DFT results

We ran ωB97M-V/SMD//B3LYP-D4 on the transition state in the aqueous cleavage of the Hf-O bond of Hf(OH)2F-OHf(OH)3 (a cluster model of HfO2) by acid hydrolysis with H3O⁺ (3 further explicit waters, etchant at 1 mol/L, hydrolysis; at this point: Hf-O breaks) and found that its WBI(Hf–O_leaving) is 0.07, its partial charge on the central Hf from IAO population analysis is 1.87 e and its intrinsic atomic orbital (IAO) charge of the departing oxygen is -0.81 e.